According to r²SCAN+rVV10, Rb2Ba6Sb5HO (space group I4/mcm, #140) has an rms atomic displacement of rubidium per Cartesian direction at 0 K of 0.057 angstrom, an rms atomic displacement of barium per Cartesian direction at 0 K of 0.043 angstrom, an rms atomic displacement of antimony per Cartesian direction at 0 K of 0.044 angstrom, an rms atomic displacement of oxygen per Cartesian direction at 0 K of 0.066 angstrom and an rms atomic displacement of hydrogen per Cartesian direction at 0 K of 0.183 angstrom.
At the r²SCAN+SOC level, electrons in the conduction band of HoVO4 (holmium orthovanadate) (space group I41/amd, #141) shows a Seebeck coefficient at 900 K and a carrier concentration of 1e+18 cm⁻³ of -662 μV/K, a Seebeck coefficient at 900 K and a carrier concentration of 1e+19 cm⁻³ of -464 μV/K, a Seebeck coefficient at 900 K and a carrier concentration of 1e+20 cm⁻³ of -270 μV/K and a Seebeck coefficient at 900 K and a carrier concentration of 1e+21 cm⁻³ of -104 μV/K.
According to r²SCAN+U, FeSbO4 (iron(III) antimonate) (space group Cmmm, #65) (at 300 kelvin) has a median heat-carrier speed in the most thermally conductive direction of 3.5 km/s and a median relaxation time τ of the heat carriers in the direction of maximum thermal conductivity of 11 ps.
At the DFT (r2SCAN) level, Nd2O3 (space group Ia-3) shows a vibrational free energy F_vib at T = 50 K of 52 meV atom⁻¹, a vibrational free energy F_vib at T = 100 K of 50 meV atom⁻¹, a vibrational free energy F_vib at T = 200 K of 39 meV atom⁻¹, a vibrational free energy F_vib at T = 298 K of 18 meV atom⁻¹, a vibrational free energy F_vib at T = 600 K of -82 meV atom⁻¹ and a vibrational free energy F_vib at T = 1000 K of -273 meV atom⁻¹.
According to r²SCAN+rVV10, KCuUSe3 (space group Cmcm) (remark: without LO-TO splitting) has a highest Γ-point phonon frequency of 201 cm⁻¹.
At the r²SCAN+SOC level, holes in rock-salt yttrium mononitride (remark: The undoped crystal's own electrons and holes change the coefficient by 10 μV/K or more up to 10¹⁸ per cm³ at 600 K and up to 10¹⁹ at 900 K, and the second set's often at heavier doping and lower temperature too. Those values, of which some even have their sign reversed, hang on the gap, and on giving electrons and holes the same relaxation time. r2SCAN usually makes a gap too narrow. HSE06 gives these bands a gap of 1.07 eV) shows a peak relaxation-time-normalized power factor at 300 K of 11 ×10¹⁰ W/(m K² s), a peak relaxation-time-normalized power factor at 600 K of 42 ×10¹⁰ W/(m K² s) and a peak relaxation-time-normalized power factor at 900 K of 98 ×10¹⁰ W/(m K² s).
According to DFT (r2SCAN), TaO(PO4) (space group Cc) has a second-order elastic constant C46 of -3.4 GPa.
At the DFT (r2SCAN) level, PbSb2O6-type strontium metaantimonate (space group P-31m, #162) (at 600 kelvin) shows a median mean free path of heat carriers of 16 nm, a median velocity of the phonons responsible for heat conduction of 2.7 km/s and a median lifetime of heat-carrying phonons of 6.0 ps.
According to r²SCAN+rVV10, Al2Si4O10(O2) (space group P-1, #2) (at 300 kelvin) has a κL along a in a single 100 nm grain of 18 W/m·K, a lattice contribution to the thermal conductivity along b within one grain of size 100 nm of 19 W/m·K and an intragranular κ_lat along the c axis (grain size 100 nm) of 1.8 W/m·K.
According to r²SCAN+rVV10, NdTe (space group Fm-3m) has a phonon cutoff frequency of 153 cm⁻¹, an average phonon frequency of 99 cm⁻¹, a Debye characteristic temperature from the first moment of the phonon spectrum of 190 K, a largest frequency gap in the phonon band structure of 31 cm⁻¹, a zero-point vibrational energy of 18.4 meV atom⁻¹ and a heat capacity per unit mass at constant volume and 298 K of 0.179 kJ/(kg K).
According to DFT (r2SCAN), MgCdSi2P4 (space group I-4) (at 600 K) has a κL along a in a single 100 nm grain of 3.3 W/m·K, a lattice contribution to the thermal conductivity along b within one grain of size 100 nm of 3.3 W/m·K and an intragranular κ_lat along the c axis (grain size 100 nm) of 2.8 W/m·K.
According to r²SCAN+rVV10, (NH4)2Cu(PO3F)2·2H2O (space group C2/m, #12) (remark: has imaginary modes) has a frequency of the most unstable phonon mode of -142 cm⁻¹, a phonon cutoff frequency of 3618 cm⁻¹ and a highest LO phonon frequency at Γ of 3614 cm⁻¹.